DFT results

Compound, Space group, Case, Functional, Remark, Result
In₄SbSe₃, "I4/mmm, #139", "(100) slab, 14.7 Å thick film", r2SCAN, -, avg. NN distance rNN 2.887 Å; slab thickness between the outermost nuclei 12.21 Å; separation of the closest pair of atoms 2.839 Å
Al₂PSb, "I-42d, #122", "(110) slab, 4.1 Å thick film", HSE06, -, avg. NN distance rNN 2.377 Å; slab thickness between the outermost nuclei 2.986 Å; separation of the closest pair of atoms 2.291 Å
NaAgC2, P4/mmm, "(110) surface, 15.8 Å film", HSE06, -, avg. NN distance rNN 1.810 Å; slab thickness between the outermost nuclei 13.56 Å; separation of the closest pair of atoms 1.237 Å
ZnTe (zinc telluride), "P6₄22, #181", "(11-20) slab, 7.1 Å thick film", HSE06, -, avg. NN distance rNN 2.611 Å; slab thickness between the outermost nuclei 7.045 Å; separation of the closest pair of atoms 2.530 Å
Y₃Rh₂Au₃, "P-62m, #189", "(10-10) slab, 6.2 Å thick film", r2SCAN, -, avg. NN distance rNN 2.788 Å; slab thickness between the outermost nuclei 4.637 Å; separation of the closest pair of atoms 2.764 Å
Rb3O4F, I4/mmm, "(100) surface, 6.1 Å film", r2SCAN, -, avg. NN distance rNN 2.028 Å; slab thickness between the outermost nuclei 4.048 Å; separation of the closest pair of atoms 1.312 Å
LaFeSi₃, "I4mm, #107", "(100) slab, 8.3 Å thick film", r2SCAN, -, avg. NN distance rNN 2.423 Å; slab thickness between the outermost nuclei 6.234 Å; separation of the closest pair of atoms 2.218 Å
Ba₂GeO₄ (barium orthogermanate), "I4/mmm, #139", "(001) slab, 6.5 Å thick film", HSE06, -, avg. NN distance rNN 2.138 Å; slab thickness between the outermost nuclei 3.716 Å; separation of the closest pair of atoms 1.847 Å
RbUAuSe₃, "Cmcm, #63", "(110) slab, 7.9 Å thick film", PBEsol, -, avg. NN distance rNN 2.699 Å; slab thickness between the outermost nuclei 6.688 Å; separation of the closest pair of atoms 2.444 Å
Mg₄IrCu, "P4/mmm, #123", "(101) slab, 9.1 Å thick film", r2SCAN, -, avg. NN distance rNN 2.647 Å; slab thickness between the outermost nuclei 8.976 Å; separation of the closest pair of atoms 2.526 Å
InBiSe2, R-3m, "(10-10) surface, 3.7 Å film", PBEsol, -, avg. NN distance rNN 2.739 Å; slab thickness between the outermost nuclei 3.578 Å; separation of the closest pair of atoms 2.664 Å
CaMnCl₄, "P2/m, #10", "2D form, 2-layer stack", r2SCAN+rVV10, -, avg. NN distance rNN 2.575 Å; thickness between the outermost atoms 8.687 Å; average spacing between adjacent layers 5.829 Å
MgNi₄As₂, "P4₂/mnm, #136", "(001) slab, 9.1 Å thick film", r2SCAN, -, avg. NN distance rNN 2.352 Å; slab thickness between the outermost nuclei 7.695 Å; separation of the closest pair of atoms 2.253 Å
HgInPSe, R3m, "(11-20) surface, 6.3 Å film", HSE06, -, avg. NN distance rNN 2.520 Å; slab thickness between the outermost nuclei 4.632 Å; separation of the closest pair of atoms 2.450 Å
WCo, "P6₃/mmc, #194", "(10-10) slab, 12.4 Å thick film", r2SCAN, -, avg. NN distance rNN 2.419 Å; slab thickness between the outermost nuclei 11.15 Å; separation of the closest pair of atoms 2.151 Å
LaCuNiGe2, I-4m2, "(100) surface, 6.3 Å film", r2SCAN, -, avg. NN distance rNN 2.505 Å; slab thickness between the outermost nuclei 4.512 Å; separation of the closest pair of atoms 2.304 Å
Cd₃HgSe₄, "Pmc2₁, #26", "(010) slab, 14.9 Å thick film", HSE06, -, avg. NN distance rNN 2.616 Å; slab thickness between the outermost nuclei 13.01 Å; separation of the closest pair of atoms 2.519 Å
TaAuAg, "P4/nmm, #129", "(110) slab, 8.1 Å thick film", r2SCAN, -, avg. NN distance rNN 2.834 Å; slab thickness between the outermost nuclei 6.205 Å; separation of the closest pair of atoms 2.785 Å
Ta3Nb2Fe, Cmmm, "(010) surface, 13.5 Å film", r2SCAN, -, avg. NN distance rNN 2.720 Å; slab thickness between the outermost nuclei 11.32 Å; separation of the closest pair of atoms 2.648 Å
TaRh₃, "P6₃/mmc, #194", "(0001) slab, 8.8 Å thick film", r2SCAN, -, avg. NN distance rNN 2.620 Å; slab thickness between the outermost nuclei 6.569 Å; separation of the closest pair of atoms 2.594 Å
ZnVO3, Pnma, "(100) surface, 5.1 Å film", r2SCAN, -, avg. NN distance rNN 1.803 Å; slab thickness between the outermost nuclei 4.574 Å; separation of the closest pair of atoms 1.695 Å
Zr₄C₂SbS, "P-6m2, #187", "(11-20) slab, 5.1 Å thick film", r2SCAN, -, avg. NN distance rNN 2.357 Å; slab thickness between the outermost nuclei 4.177 Å; separation of the closest pair of atoms 2.166 Å
MgLa₂Zn, "P4/mmm, #123", "(110) slab, 8.0 Å thick film", r2SCAN, -, avg. NN distance rNN 3.209 Å; slab thickness between the outermost nuclei 5.268 Å; separation of the closest pair of atoms 3.141 Å
PtAuAg2, C2/m, "(010) surface, 4.2 Å film", r2SCAN, -, avg. NN distance rNN 2.764 Å; slab thickness between the outermost nuclei 2.867 Å; separation of the closest pair of atoms 2.520 Å
V₃W, "Fm-3m, #225", "(110) slab, 10.6 Å thick film", r2SCAN, -, avg. NN distance rNN 2.555 Å; slab thickness between the outermost nuclei 8.397 Å; separation of the closest pair of atoms 2.518 Å
beta-quartz GeO2, P6222, -, PBEsol, doubtful, avg. NN distance rNN 1.736 Å; c-axis lattice parameter 5.897 Å; mean bond length at the Ge site for 4-fold coordination 1.736 Å
Sc6TeO12, R-3, "(10-11) surface, 11.8 Å film", HSE06, -, avg. NN distance rNN 1.952 Å; slab thickness between the outermost nuclei 10.85 Å; separation of the closest pair of atoms 1.883 Å
MgPd₆Ga₈, -, "(10-11) surface slab, approximately 12 Å thick, indexed in the ordered unit cell, with In on the outermost Ga sites", PBEsol, -, avg. NN distance rNN 2.505 Å; thickness between the outermost atoms 10.97 Å; nearest-neighbour distance from a substitution site to the rest of the slab 2.634 Å
Hf₂Pt₃Pd, -, "(110) surface slab, ~7 Å thick, outermost Pd replaced by Ni", PBEsol, -, avg. NN distance rNN 2.671 Å; thickness between the outermost atoms 4.707 Å; nearest-neighbour distance from a substitution site to the rest of the slab 2.573 Å
BiTaO₄ (bismuth tantalate), "Cm, #8", "(010) slab, 3.9 Å thick film", HSE06, -, avg. NN distance rNN 1.918 Å; slab thickness between the outermost nuclei 2.782 Å; separation of the closest pair of atoms 1.860 Å
AuAl, "Pnma, #62", "(100) slab, 15.5 Å thick film", r2SCAN, -, avg. NN distance rNN 2.565 Å; slab thickness between the outermost nuclei 14.12 Å; separation of the closest pair of atoms 2.503 Å
Ba₅CaMg₄, "P4/mmm, #123", "(101) slab, 12.7 Å thick film", r2SCAN, -, avg. NN distance rNN 3.724 Å; slab thickness between the outermost nuclei 12.32 Å; separation of the closest pair of atoms 3.277 Å